Formula & Case & Theory & Result \\
\hline
[AsO$_2$(H$_3$SiO$_4$)(OH)]⁻ in aqueous solution & tetrahedral, singlet, ligand bound by 1 O, protonated at O ×3; ligand, in any protonation state: silicate & ωB97M-V/SMD//B3LYP-D4 with no outer waters & WBI(As–O_ligand) 0.65; lowest Wiberg bond index (WBI) among the arsenic–oxo bonds 1.06; largest Wiberg index of the As–oxido bonds 1.15; WBI of the As–O(hydroxide) bond 0.71 \\
[AsO$_2$(HO$_2$)(OH)]⁻ in aqueous solution & tetrahedral, singlet, ligand bound by 1 O, protonated at O; ligand, in any protonation state: peroxide & ωB97M-V/SMD//B3LYP-D4 with no outer waters & WBI(As–O_ligand) 0.60; lowest Wiberg bond index (WBI) among the arsenic–oxo bonds 1.13; largest Wiberg index of the As–oxido bonds 1.14; WBI of the As–O(hydroxide) bond 0.70 \\
[AsO$_3$(HO$_2$)]2- in aqueous media & tetrahedral, singlet, ligand bound by 1 O, protonated at O; ligand, in any protonation state: peroxide & ωB97M-V/SMD//B3LYP-D4 with no outer waters & WBI(As–O_ligand) 0.54; lowest Wiberg bond index (WBI) among the arsenic–oxo bonds 0.98; largest Wiberg index of the As–oxido bonds 1.05 \\